{"compound": "first transition state in the aqueous cleavage of the Sn-N bond of Sn(OH)3-NHSn(OH)3 (a cluster model of the oxidised surface of a nitride of Sn) by H2O2 (keeping its O-O bond)", "system": "3 further explicit waters, etchant at 1 mol/L, a path on which the metal first binds the new group; at this point: Sn-O forms and H transfer", "method": "B3LYP-D4/C-PCM", "Sn-N bond distance (bond to the leaving group) [Å]": 2.124, "imaginary-mode frequency νi (magnitude) [cm^-1]": 113, "length of the forming Sn–O bond [Å]": 2.887, "angle between the forming bond and the leaving-group bond [°]": 82}